Compound & Space group & Theory & Remark & Result & expt. \\
\hline
K$_2$MgSc$_2$S$_5$ & R3m & r2SCAN+rVV10 & - & formation energy -1.95 eV/atom & - \\
Hg$_3$Cl$_2$ & I4/mmm & r2SCAN+rVV10 & - & cell volume per atom 31.7 Å3/atom & - \\
Rb$_3$Au$_3$As$_2$ & R$\bar{3}$m & GGA-PBE & - & net spin moment 0.00 μB/atom & - \\
Mg$_3$Ni$_2$Sb & Fmm2 & GGA-PBE & - & calculated band gap E$_g$ 0.00 eV & - \\
BaAg$_2$SnSe$_4$ & I222 & HSE & - & calculated smallest valence-to-conduction band separation at the same k-point 1.23 eV & - \\
Cs$_3$SbS$_4$ & I$\bar{4}$3m & r2SCAN+rVV10 & - & ρ$_{calc}$ 3.72 g/cc; energy relative to competing phases 52 meV/atom; cohesive energy 3.26 eV/atom & - \\
AlOBr & Pca2$_1$ & r2SCAN+D4 & - & ρ$_{calc}$ 3.38 g/cc; energy relative to competing phases 24 meV/atom & - \\
HgB$_2$S$_4$ & I$\bar{4}$ & HSE & - & calculated band gap E$_g$ 2.59 eV & - \\
CaGaSiH & P3m1 & GGA-PBE & - & ρ$_{calc}$ 3.34 g/cc; energy relative to competing phases 32 meV/atom; cohesive energy 3.22 eV/atom & - \\
MoReAlGe$_3$ & P4/nmm & GGA-PBE & - & calculated band gap E$_g$ 0.00 eV & - \\
Mn$_2$Ni$_2$Ga & I4mm & r²SCAN & - & formation energy -0.27 eV/atom & - \\
Au$_3$In$_8$Pb & Pm$\bar{3}$m & r²SCAN & - & ρ$_{calc}$ 9.24 g/cc; cohesive energy 2.88 eV/atom; total density of states (TDOS) at E$_F$ 0.30 per eV per atom & - \\
SiBPO6 & P212121 & r²SCAN & - & calculated band gap E$_g$ 7.03 eV & - \\
CuBeP & F-43m & HSEsol & - & cell volume per atom 12.5 Å3/atom & - \\
MnI$_2$ & P$\bar{3}$m1 & HSE06+D3 & - & largest atom-resolved magnetic moment 4.59 μB; J$_s$ 0.00 T & ordered moment = 4.6 μB (CdI2 type, for Mn, helimagnetic phase) \\
ZnTiS₂Cl₂ & P-3m1 & HSEsol & - & cell volume per atom 21.1 Å3/atom & - \\
Y$_2$SiI$_2$ & P$\bar{3}$m1 & r2SCAN+rVV10 & - & formation energy -1.35 eV/atom & - \\
V$_4$SiSb$_2$ & I4/mcm & r²SCAN & - & cell volume per atom 16.9 Å3/atom & - \\
K$_2$PdBr$_4$Cl$_2$ & I4/mmm & HSE & - & calculated smallest valence-to-conduction band separation at the same k-point 1.36 eV & - \\
CaSb$_2$O$_4$ & R$\bar{3}$m & r2SCAN+rVV10 & - & net spin moment 0.00 μB/atom & - \\
KCaCl$_3$ & R$\bar{3}$ & PBEsol, harmonic & - & lowest zone-centre optic phonon wavenumber calculated with PBEsol (negative when imaginary) 64 cm-1; PBEsol maximum zone-center phonon frequency without the nonanalytic term 249 cm-1; lowest phonon frequency at cell-doubling q-points (PBEsol, negative if imaginary) 22 cm-1; most negative imaginary-mode wavenumber calculated with the PBEsol functional (0 if none) 0 cm-1; maximum phonon frequency (PBEsol) 294 cm-1; mean vibrational frequency calculated with the PBEsol functional 138 cm-1 & - \\
ReMnB4 & P-6m2 & GGA-PBE & - & cell volume per atom 8.5 Å3/atom & - \\
MnCl$_3$ & R$\bar{3}$c & r2SCAN+U & - & net spin moment 1.00 μB/atom & - \\
Pr$_4$As$_3$ & I$\bar{4}$3d & r²SCAN & - & formation energy -1.48 eV/atom & - \\
La$_2$CdSe$_4$ & I$\bar{4}$2d & HSE & - & calculated band gap E$_g$ 1.94 eV & - \\
Li$_2$HgCl$_4$ & I$\bar{4}$ & r2SCAN+rVV10 & - & ρ$_{calc}$ 3.55 g/cc; energy relative to competing phases 55 meV/atom; cohesive energy 2.84 eV/atom & - \\
ErOBr & P4/nmm & GGA-PBE & - & cell volume per atom 22.9 Å3/atom & - \\
Ti$_4$IrPtB$_2$ & I4/mcm & r²SCAN & - & largest atom-resolved magnetic moment 0.14 μB; J$_s$ 0.10 T; absolute spin polarisation at the Fermi level 0.0 %; energy of the lowest non-ferromagnetic order relative to the ferromagnetic state 5.7 meV per magnetic atom & - \\
Fe$_4$Al$_3$CrO$_{12}$ & R3 & r2SCAN+U & - & formation energy -2.40 eV/atom & - \\
EuPtGe & P2$_1$3 & r²SCAN & - & ρ$_{calc}$ 9.99 g/cc; energy relative to competing phases -71 meV/atom; cohesive energy 4.93 eV/atom; total density of states (TDOS) at E$_F$ 0.46 per eV per atom & - \\
MoCl$_3$ & Fddd & r2SCAN+U+rVV10 & - & ρ$_{calc}$ 3.45 g/cc; energy relative to competing phases -314 meV/atom & MoCl3 (phase not stated): density = 3.74 g/cm³ \\
NiTaO$_4$ & P2$_1$/c & r2SCAN+U & the magnetic order is undecided & net spin moment 0.00 μB/atom & - \\